When RbLi2SbBr6 (R-3) (+1.6% biaxial strain in the (0001) plane, other dimensions held) is calculated with PET-MAD-S 1.6 (machine-learned potential), the strain energy per atom is 1.990 meV/atom and the mean in-plane normal stress in the tension-positive convention is 0.562 GPa.
We ran r2SCAN+rVV10 on HgTe (P42/mnm) (+1% biaxial strain in the (001) plane) and found that its strain energy per atom is 1.065 meV/atom and its mean in-plane normal stress in the tension-positive convention is 0.473 GPa.
When orthorhombic Hg4ZnSe2Te3 (Imm2, orthorhombic) (+4.5% shear strain between [001] and [010]) is calculated with PET-OMAD-S (machine-learned potential), the strain energy per atom is 4.067 meV/atom and the tangential stress is 0.940 GPa.
When tetragonal GaB2N2P (I-4m2, tetragonal) (-1.5% biaxial strain in the (110) plane) is calculated with PBEsol, the strain energy per atom is 5.985 meV/atom and the mean in-plane normal stress in the tension-positive convention is -6.751 GPa.
We ran r2SCAN on rhombohedral SiGe (R-3m, rhombohedral) (+1% biaxial strain in the (11-20) plane) and found that its strain energy per atom is 2.591 meV/atom and its mean in-plane normal stress in the tension-positive convention is 1.913 GPa.
When zircon lutetium orthovanadate (+2% uniaxial strain along [110], other dimensions held) is calculated with r2SCAN, the strain energy per atom is 2.921 meV/atom and the uniaxial stress σ (positive in tension) is 3.598 GPa.
We ran PET-MAD-S 1.6+D3(BJ) (machine-learned potential) on orthorhombic Sc2AlN3 (Immm, orthorhombic) (-0.5% uniaxial strain along [001]) and found that its strain energy per atom is 0.352 meV/atom and its uniaxial stress σ (positive in tension) is -2.269 GPa.
We ran PBEsol on monoclinic CsRbAl2S4 (C2, monoclinic) (-2% uniaxial strain along [010]) and found that its strain energy per atom is 0.712 meV/atom and its uniaxial stress σ (positive in tension) is -0.399 GPa.